{"compound": "tetragonal MnFe₄N₅", "space_group": "I4̄m2, #119", "method": "DFT-PBEsol", "net magnetic moment μ [μ_B/atom]": 0.0}
{"compound": "monoclinic MnSnO₄", "space_group": "P2₁/c, #14", "method": "r²SCAN+U", "net magnetic moment μ [μ_B/atom]": 0.0}
{"compound": "monoclinic SrSn₂Se₅", "space_group": "C2/m, #12", "method": "DFT-r2SCAN", "net magnetic moment μ [μ_B/atom]": 0.0}
{"compound": "monoclinic ZrMo₂O₇", "space_group": "P2₁/c, #14", "method": "r²SCAN+rVV10", "remark": "the magnetic order is undecided", "net magnetic moment μ [μ_B/atom]": 0.0}